Simulation summary

α-cristobalite SiO2(101) with 4.9 single silanols per nm², band of the bend of CH bonded to two C and Hf (mixed with the C-C stretch of CH bonded to two C and Hf; umbrella of CH3 bonded to N; the highest in wavenumber of 6 such; 3 modes per cell) at the reacting site before the step O-Hf(C5H5)(NMe2)(OH)* + H2O → O-Hf(C5H5)(OH)2* + HNMe2 (earlier: HfCp(NMe2)3 binds at O-H and loses NMe2 as HNMe2, then H2O replaces the grafted group's NMe2 with OH, releasing HNMe2), 1.6 nm² cell
functional: DFT-PBEsol
remark: not checked against measurements; rough, from few k-points
in-plane IR intensity per cell (x + y): 17 km/mol

otherwise Cl-passivated Si(001)-(2×1) surface, band of the bend of SiH bonded to two Cl and Si (the higher in wavenumber of 2 such; one mode per cell) at the reacting site after the step SiHCl3(g) → SiHCl2* + Cl* (at the two atoms of one dimer (bare Si and bare Si)), 2.4 nm² supercell
functional: DFT-PBEsol
remark: not checked against measurements; the product may have lower forms
IR band intensity per simulation cell (electric field along the surface normal): 2.5 km/mol

β-Si3N4(0001) with surface densities of 6.0 nm⁻² for NH2 and 6.0 nm⁻² for NH, band of the rock of NH2 bonded to Si (mixed with the bend of NH bonded to two Si; the lower in wavenumber of 2 such; one mode per cell) at the reacting site before the step N-MoF5* + NH3 → N-MoF4(NH2)* + HF (earlier: MoF6 binds at N-H and loses F as HF; one surface proton had also moved), 1.5 nm² supercell
functional: DFT-PBEsol
remark: not checked against measurements; rough, from few k-points
in-plane IR intensity per cell (x + y): 150 km/mol